r²SCAN gives Ag₃Ca [Pmmn] a Drude plasma frequency of 5.88 eV, a root-mean-square Fermi velocity of 8.96 ×10⁵ m/s, an interconnect figure of merit ρλ of 13.3 ×10⁻¹⁶ Ω m², a minimum plasma frequency of 5.47 eV, a largest principal plasma frequency of 6.38 eV and a best-axis ρλ of 11.6 ×10⁻¹⁶ Ω m². r²SCAN+rVV10 shifted to the HSE06 gap gives CuBi₂CsS₄ [Cmc2₁] a refractive index n (λ → ∞) of 3.19, an electronic dielectric constant of 10.2, a 589 nm refractive index of 4.03, a long-wavelength birefringence of 0.216, a birefringence at a wavelength of 589 nm of 0.814 and a direct optical absorption onset E_onset at 1 μm⁻¹ of 1.33 eV. r²SCAN+U gives Ac2ZnMnO6 [C2/m] a hull distance of 0.0 meV/atom, a volumetric mass density of 9.03 g/cm^3 and a formation energy E_f calculated with spin–orbit coupling (SOC) of -2.909 eV atom⁻¹. r²SCAN gives In₂CuAgS₄ [I-42m] a mean Bader charge on silver atoms of 0.40 e, a mean Bader charge on copper atoms of 0.54 e, a mean Bader charge on indium atoms of 1.33 e and a mean Bader charge on sulfur atoms of -0.90 e. r²SCAN gives HfZrAl [P63/mmc] an EFG tensor eigenvalue V_zz for Hf of 12.1 ×10²¹ V/m², a quadrupole asymmetry parameter for hafnium of 0.00, a magnitude of e²qQ/h at the Hf site of 984 MHz, a Hf NQR frequency ν_NQR (highest line) of 211 MHz, an EFG tensor eigenvalue V_zz for Zr of 3.03 ×10²¹ V/m² and a quadrupole asymmetry parameter for zirconium of 0.00. r²SCAN predicts that GaNbLa [P4/nmm] has a heat of formation of -0.35 eV atom⁻¹. r²SCAN+U predicts that Co₃YRa₂O₇ [P2/m] has a mean Bader atomic volume of radium of 24.4 Å3, a mean Bader atomic volume of yttrium of 12.2 Å3, a mean Bader atomic volume of cobalt of 10.7 Å3 and a mean Bader atomic volume of oxygen of 12.6 Å3. r²SCAN+rVV10 predicts that SnGeOF₂ [C2/m] has a G of 14.4 GPa, a modulus of elasticity of 35.2 GPa, a Poisson ratio (ν) of 0.22, a volumetric mass density of 4.78 g/cm^3, an incompressibility K of 19.2 GPa and a universal anisotropic index of 1.1.